DFT results

r2SCAN+rVV10 run on Cr(CO)6 adsorbed on silicon (100)-(2×1) terminated with one H per dimer atom, coverage 0.85 per nm², intact finished: net atoms-in-molecules (Bader) charge on the adsorbate = -0.05 e, change in vacuum level on adsorption = 0.00 eV